Calculated properties

| compound | space group | case | functional | remark | result |
|---|---|---|---|---|---|
| interstitial molecular N<sub>2</sub> in amorphous In-Ga-Zn-O with In:Ga:Zn of 2:3:1 | - | at a site beside a void where it rests at charge 0 as an N2 molecule, with N bonded to no metal, and N bonded to no metal, Fermi level at the conduction band minimum, against N2 gas | HISS | a learned potential made the glass; not checked against measurements; without dispersion; one site in one model | formation energy in charge state 0 1.68 eV |
| the aqueous equilibrium [WO2(OH)2(H2O)2] + C2H6O2 ⇌ [WO2(C2H5O2)(OH)(H2O)] + 2 H2O | - | ligand, in any protonation state: ethylene glycol | ωB97M-V/SMD//B3LYP-D4 with 12 explicit outer waters plus a DLPNO-CCSD(T) correction found without them | not checked against measurements, and ωB97M-V/SMD's mean absolute error on binding constants is 1.8 log units | log_10 K (25 °C) 6.0 |
| ZnGaInO<sub>4</sub> | P2/m | complex of Si on the Ga site and a Ga vacancy defect, Ga and Zn ordered in rows, charge -1, spin 1/2, about C1 symmetry, nucleus: Zn with 4 O at 1.91 to 2.01 Å, 2.27 Å from the atom with the most spin | PBEsol on HSE06 geometries | this charge is never the stable one | ⁶⁷Zn quadrupolar coupling constant C<sub>Q</sub> -15.7 MHz; net spin within the atom's Voronoi cell 0.051 electrons |
| unimolecular decomposition ReO<sub>3</sub>F⁻ → O + ReO<sub>2</sub>F⁻ in vacuum | - | - | ωB97M-V//ωB97X-D3(BJ) | not checked against measurements | ΔE<sub>diss</sub>(0 K) 5.35 eV |
| Cu | Fm-3m | cleavage through a sheet of Sn on Cu sites in the (111) plane, 4.52 Sn per nm² or 1 per 4 primitive cells of the plane, neutral cell, cut between atomic planes 2.06 Å apart | RPBE on rescaled r2SCAN geometries | the same calculation in r2SCAN missed its lab check | change in relaxed cleavage energy per tin atom (energy of segregation from the crystal to the cleaved surface, negative means embrittlement) -1.26 eV; relative shift of the relaxed separation work from the pure-crystal value -38.8 % |
| gaseous NbF4(OH) | - | - | PBE0-D3(BJ) | - | dipole moment of the molecule, μ 2.08 D; HOMO eigenvalue -11.14 eV; theoretical HOMO/LUMO gap, ΔE<sub>H</sub>-L 8.00 eV; ZPE 58.4 kJ mol⁻¹; standard entropy S° at 298 K 367 J/(mol K); harmonic IR peak position of the most intense band 695 cm-1 |
| diamond cubic Si | Fd-3m | diffusion of interstitial B, path: the lowest for long-range travel, charge +1 | HSE06 hybrid DFT | - | barrier height for migration 0.76 eV |
| m-ZrO<sub>2</sub> | - | Co on the Zr site, net spin 4 μB at charge -1 and 3 μB at charge -2 | r2SCAN meta-GGA | such barriers missed their lab check, and real ones can be far lower | Marcus barrier for conduction-band electron capture by the -1 charge state 0.78 eV |
| Si<sub>36</sub>N<sub>22</sub>C<sub>28</sub>H<sub>54</sub> model of a-SiCN:H at 39 at% H | - | reaction Si-CH3 + HF → Si-F + CH4 of one molecule with one Si-CH3 bond, mean over 3 typical bonds | r2SCAN+rVV10 | this method missed its lab check on reaction energies; the glass is a bond-switching model | energy change on reaction (starting from the free gas and the empty glass, by-product lost to the gas phase, negative if energetically favoured) -1.69 eV |
| a Si dangling bond (backed by two Si and one O) near the interface of Al-doped HfO2/SiO2 on Si(001) | - | 0.5 Å into the Si from interface 4, the lower (001) face of Si against SiO2 | HSE06 hybrid DFT | one site in one model; this method missed its lab check | Fermi-contact term A<sub>iso</sub> for Si-29, atom of highest spin density, q = 0 -458.9 MHz |
| c-BN | - | interstitial C | G₀W₀@r2SCAN + r2SCAN relaxation energies | a lower state may be missing; a charge may not be stable; the host's gap may be too narrow; not converged with the cell's size; not checked against measurements | (2-/-) charge transition level above the VBM 6.06 eV |
| clean (100)-oriented TiN surface | - | C atom (in C4F5; bonded to 2 C, and to Ti of the surface) of reacted hexafluorobutadiene (split into C4F5 (on Ti) and F (on Ti)), coverage 0.86 per nm² | PBEsol ΔSCF on r2SCAN+rVV10 geometries | not checked against measurements; other products may be lower | core-level C 1s binding-energy shift (relative to C bonded to 2 C and F in gaseous C4F6, after adding the adsorbate-free surface's work function) -6.99 eV |
| ZrHg3 | Pm-3m | r2SCAN structure | r2SCAN + Boltzmann transport with a constant mean free path | this method missed its lab check; the lattice has imaginary phonons at 295 K in one or more functionals; the mean Hall coefficient's sign depends on the scattering that is assumed | ordinary low-field Hall coefficient R<sub>H</sub> at 295 K (negative for electrons) 2.04 ×10⁻¹⁰ m³/C |
| clean (110) surface of molybdenum | - | Ru atom (in O2Ru; bonded to 2 O, and to 4 Mo of the surface) of reacted RuO4 (split into ORu (on Mo) and 3 × O (on Mo)), coverage 0.89 per nm² | PBEsol ΔSCF on r2SCAN+rVV10 geometries | not checked against measurements; other products may be lower; less sure for a transition metal in a compound | XPS chemical shift of Ru 3d5/2 vs. Ru bonded to 4 O in RuO<sub>4</sub>(g) (adsorbate-free surface work function added) -10.85 eV |
| MgO | Fm-3m | Sc on the Mg site, charge +1, no free-carrier scattering, 1e20 defects/cm³ | HSE06 (partly with r2SCAN force constants) + T-matrix and Boltzmann transport | the same calculation in r2SCAN missed its lab check on dopants that give free carriers; the defect's scattering is probably a little low | lattice thermal conductivity (LTC) at T = 200 K 78.0 W/m·K; lattice thermal conductivity (LTC) at T = 400 K 36.3 W/m·K; lattice thermal conductivity (LTC) at T = 600 K 23.0 W/m·K |
| amorphous ternary oxide containing indium and zinc in a mole ratio of 1 to 3 | - | Zn atom (bonded to 3 O; to 4 O without the defect; 1.68 Å from the defect) at an O vacancy (charge 0; the missing O was bonded to 1 In and 3 Zn; nearest metals Zn at 1.7 Å, In at 1.9 Å, Zn at 1.9 Å, Zn at 2.2 Å and Zn at 3.0 Å) | HSE06 on r2SCAN geometries | such values missed their lab check; a learned potential made the glass; it may ionize in a larger cell | ⁶⁷Zn C_Q 16.9 MHz |
| gas-phase conversion of HfCl<sub>4</sub> to Hf(SiCl<sub>3</sub>)Cl<sub>3</sub> via silylation by SiHCl<sub>3</sub> with release of HCl | - | - | PBE0-D3(BJ)//ωB97X-D3(BJ) | not checked against measurements; the saddle lies below the separated products | ΔH‡(298 K) relative to separated reactants on the singlet surface 177.9 kJ mol⁻¹ |
| gas-phase ion-pair formation e⁻ + B(allyl)Me2 → BMe2⁺ + allyl⁻ + e⁻ | - | - | CCSD(T)//ωB97X-D3(BJ) | not checked against measurements | thermochemical threshold E<sub>th</sub>(0 K) 9.35 eV |
| unsupported 12-cation-layer (001) slab cleaved from ferroelectric o-HfO<sub>2</sub> (Pca21) | - | polar axis c, with 2 H2O taken up on each face and 1 × (H⁺ taken off on the positive face and H⁺ added on the negative face) per 26 Å² cell | r2SCAN+rVV10 | not checked against measurements | mean cation–O bond length for 2-coordinate O on the positively polarized surface 2.01 Å; average net atomic charge (Bader) of oxygen with 2 cation neighbors at the polarization's positive face -1.30 e; average M–(μ_2-OH) bond length at the P+ surface 2.16 Å; mean atoms-in-molecules (AIM) charge of OH shared by 2 cations on the positively poled face -0.68 e |
| wurtzite ZnO | - | interstitial Pd | r2SCAN meta-GGA | the spin is unsure; a lower state may be missing | number of unpaired electrons per defect of charge +3 1; number of unpaired electrons per defect of charge +1 1; number of unpaired electrons per defect of charge 0 0.0; m<sub>loc</sub>(Pd), q = +3, PAW-sphere projection 0.54 μB; m<sub>loc</sub>(Pd), q = +1, PAW-sphere projection 0.57 μB |
| amorphous SiO2 with 4.1 OH per nm² | - | band of the Hf-Cl stretch of Cl bonded to Hf (mixed with the torsion of OH bonded to Si; one mode per cell) at the reacting site before the step O-H* + O-HfCl3* → (O)2HfCl2* + HCl (earlier: HfCl4 binds at O-H and loses Cl as HCl), 1.5 nm² cell | DFT (PBEsol) | not checked against measurements; one small patch, and a learned potential made the glass; less sure, as it couples to atoms that were held; rough, from few k-points | total in-plane IR intensity per cell (both components added) 59 km/mol |
| W cluster with 4 atoms on Pt(111) | - | lowest heaped or upright form | r2SCAN+rVV10 | the program warned about an electronic state | minimum W–W distance within the cluster 2.49 Å; distance to the nearest surface Pt atom 2.56 Å; overall charge state of the cluster from Bader charge analysis 2.16 e; net Hirshfeld spin moment of the cluster 0.0 μB; E<sub>adh</sub> (vs. isolated cluster at its as-adsorbed geometry, positive if bound) 13.64 eV |
| In-doped monoclinic ZrO<sub>2</sub> (P21/c) with In on 12.5% of cation sites and charge-compensating vacancies on 3.12% of O sites | - | stress-free, one quasi-random Zr28In4O62 cell | DFT-LDA | not checked against measurements | energy above the polar orthorhombic phase (Pca2_1) -32.8 meV per formula unit |
| rutile SnO<sub>2</sub> | - | Er on the Sn site | HSE06 hybrid DFT | a lower state may be missing; not checked against measurements | PL FWHM (300 K, electron capture, initial charge 0) 0.66 eV |
| the reaction CH3O* → CH3* + O* on Ru(0001) | - | - | harmonic transition-state theory on r2SCAN+rVV10//rev-vdW-DF2 | the same calculation in rev-vdW-DF2 missed its lab check on barriers | log10 of the rate constant of the forward reaction in s⁻¹ at 200 °C -0.4; log10 of the rate constant of the forward reaction in s⁻¹ at 300 °C 2.0; log10 of the rate constant of the forward reaction in s⁻¹ at 400 °C 3.6; log10(k<sub>rev</sub>/s⁻¹) at 300 °C, per site at unit coverages -8.8 |
| formation of GeCl<sub>4</sub> and GeH<sub>3</sub>(OH) from HCl and GeCl<sub>3</sub>(OGeH<sub>3</sub>) in aqueous solution | - | undissociated molecules at 1 mol/L in pure water, no explicit solvent | LC-ωPBE-D3(BJ)/SMD//B3LYP-D4 | checked against only a few measurements | reaction Gibbs energy Δ<sub>r</sub>G at 25 °C -9.8 kJ mol⁻¹ |
| Zr5Al3C | P63/mcm | r2SCAN structure | PBEsol + Boltzmann transport with a constant mean free path | the same calculation in r2SCAN missed its lab check; so anisotropic that a polycrystal's value can lie far from the mean | ordinary R<sub>H</sub> (B ∥ a, B → 0, 295 K) -3.60 ×10⁻¹⁰ m³/C; low-field ordinary Hall coeff. (295 K, B ∥ c, n-type negative) 12.9 ×10⁻¹⁰ m³/C; orientationally averaged weak-field ordinary Hall coefficient at 295 K 1.90 ×10⁻¹⁰ m³/C |
| CoSi | P2<sub>1</sub>3 | interstitial F, most stable site, F next to 2 Si and 2 Co | r2SCAN meta-GGA | - | F LVM energy (lowest of 3 modes, fixed host) 32 meV; F vibrational energy ħω (middle of three modes, frozen host lattice) 53 meV; highest vibrational mode energy ħω of F (host atoms fixed) 64 meV |
| gas-phase dissociative ionization e⁻ + GaCl3(thf) → GaCl2(thf) + Cl⁺ + 2 e⁻ | - | thf: tetrahydrofuran | r2SCAN-D4//ωB97X-D3(BJ) | not checked against measurements | thermochemical threshold E<sub>th</sub>(0 K) 17.46 eV |
| amorphous Si<sub>3</sub>N<sub>4</sub> with 4.3 NH<sub>2</sub> and 4.3 NH per 100 Å² of surface | - | reaction Ru(tmm)(CO)3 → Ru(tmm)(CO)2* + CO (Ru(tmm)(CO)3 = tricarbonyl(trimethylenemethane)ruthenium) at a full inhibitor layer of acetylacetone (enol) (bound by Hacac + NH2* → C5H7O2* + NH3; 3.4 per nm²), less one molecule per cell,, 1.16 nm² cell | ωB97M-V//r2SCAN+rVV10 | not checked against measurements; from a constrained structure, not a true saddle; its edge-sharing tetrahedra may be unusually reactive; one patch of a glass that a learned potential made; the slab has a lower form | transition-state energy relative to the separated reactants 0.98 eV; activation barrier from the adsorbed state 1.69 eV; change in transition-state energy on inhibition, inhibited minus uninhibited, most favourable site on each surface 0.13 eV |
| junction of two C54 TiSi<sub>2</sub>(001) slabs with an interlayer of 6.8 chlorine atoms per nm² | - | listed from the bottom up, close-packed rows parallel, with a the shortest axis and c the longest | DFT (PBEsol) | the same calculation in r2SCAN missed its lab check; an idealized interface; the parted faces rebuild; a lower structure may exist | work of separation for the easiest cleavage plane 0.49 J/m² |
| aqueous conversion of [YCl(H2O)7]²⁺ (dodecahedral, singlet) to [YCl(H2O)6]²⁺ (capped octahedral, singlet) | - | balanced by liquid water | r2SCAN-D4/SMD//B3LYP-D4 with no outer waters | not checked against measurements | ΔG° at 25 °C 11.1 kJ mol⁻¹ |